DFT results

Calculations on the (100) surface of KBi2CuS4 [Cmc21] (ending in half a plane of KBi2CuS4 over KBi2CuS4, from the bulk band edges) with DFT-HSE06 yield an E_vac − E_VBM of 4.95 eV.

Calculations on a Ba3Sr4O7(011) slab [Immm] (terminated by half a plane of Ba over O, Ba, O and Sr, from the bulk band edges) with DFT-r2SCAN yield an E_vac − E_VBM of 3.00 eV.

With DFT-HSE06, we obtain for a NiAlCr4S8(110) slab [F-43m] (terminated by S (out of CrS2) over CrS (out of CrS2), NiAlCr2S4 and CrS2, from the bulk band edges) an E_vac − E_VBM of 6.09 eV.

Calculations on a Zr(AsO4)F(010) slab [C2/m] (terminated by O over ZrAsO2F, from the bulk band edges) with DFT-HSE06 yield an E_vac − E_VBM of 10.09 eV.

Calculations on a CuGaTeS(110) slab [I2_12_12_1] (terminated by CuGaS2 over CuGaTe2, from the bulk band edges) with DFT-r2SCAN yield an E_vac − E_VBM of 5.05 eV.

Calculations on a Ca6ZrSe8(210) slab [Fm-3m] (terminated by Se over 2 Ca (out of Ca4Se2), Se, ZrSe2 (out of Ca2ZrSe2) and Se, from the bulk band edges) with DFT-HSE06 yield an E_vac − E_VBM of 5.60 eV.

Calculations on a Cs2Na3TlO4(011) slab [P2_1/c] (terminated by O over Na, from the bulk band edges) with DFT-r2SCAN yield an E_vac − E_VBM of 3.36 eV.

With DFT-HSE06, we obtain for the (011) surface of SrGe2O5 [C2/c] (ending in O over O, O and SrO, from the bulk band edges) an E_vac − E_VBM of 7.25 eV.

Calculations on a wurtz-kesterite Li2ZnSnSe4(010) slab (terminated by LiZnSe2 over LiSnSe2, from the bulk band edges) with DFT-HSE06 yield an E_vac − E_VBM of 6.52 eV.

Calculations on a RbTiBr3(010) slab [P-1] (terminated by RbBr over 2 Br, from the bulk band edges) with DFT-HSE06 yield an E_vac − E_VBM of 4.22 eV.

Calculations on a NaMn(CN)3(01-12) slab [R-3] (terminated by N over NaC, from the bulk band edges) with DFT-r2SCAN yield an E_vac − E_VBM of 5.45 eV.

With DFT-HSE06, we obtain for a BaCuO2(001) slab [Cmcm] (terminated by BaCuO2 over BaCuO2, pattern: 1 of 2 that end so, from the bulk band edges) an E_vac − E_VBM of 4.11 eV.

With DFT-HSE06, we obtain for a X2-Lu2SiO5(001) slab [C2/c] (terminated by Lu over O and O, from the bulk band edges) an E_vac − E_VBM of 6.82 eV.

With DFT-HSE06, we obtain for a cubic double perovskite Rb2KBiF6(110) slab (terminated by 2 F over Rb2KBiF2, from the bulk band edges) an E_vac − E_VBM of 6.61 eV.

With DFT-HSE06, we obtain for a K2MgCl4(101) slab [I4/mmm] (terminated by half a plane of Cl over K, from the bulk band edges) an E_vac − E_VBM of 7.47 eV.

With DFT-r2SCAN, we obtain for an Ag2InGaS4(102) slab [I-4] (terminated by S over Ag2InGaS3, from the bulk band edges) an E_vac − E_VBM of 6.00 eV.

Calculations on a θ-Al2O3(20-1) slab (terminated by Al over O, from the bulk band edges) with DFT-HSE06 yield an E_vac − E_VBM of 9.12 eV.

With r2SCAN+U, we obtain for a MgV4O10·4H2O(010) slab [P-1] (terminated by O over O and H, from the bulk band edges) an E_vac − E_VBM of 6.02 eV.

With r2SCAN+rVV10, we obtain for a BaAgTeF(101) slab [P4/nmm] (terminated by Te over AgF, from the bulk band edges) an E_vac − E_VBM of 4.82 eV.

With r2SCAN+rVV10, we obtain for a Sb2Te2S(0001) slab [R-3m] (terminated by Te over Sb, from the bulk band edges) an E_vac − E_VBM of 4.67 eV.

Calculations on a CuAlSeS(110) slab [I2_12_12_1] (terminated by CuAlSe2 over CuAlS2, from the bulk band edges) with DFT-HSE06 yield an E_vac − E_VBM of 6.20 eV.

With r2SCAN+rVV10, we obtain for a Tl2Hg3S4(100) slab [C2/c] (terminated by TlS over S, from the bulk band edges) an E_vac − E_VBM of 5.56 eV.

Calculations on the (001) surface of TiWO4 [P2/m] (ending in O over Ti, O, O, Ti, O, O and W, from the bulk band edges) with DFT-HSE06 yield an E_vac − E_VBM of 5.74 eV.

Calculations on an ordered SnTe0.5Se1.5(20-1) slab [Pm] (terminated by Sn over Se, Se, Sn and Te, from the bulk band edges) with r2SCAN+rVV10 yield an E_vac − E_VBM of 5.26 eV.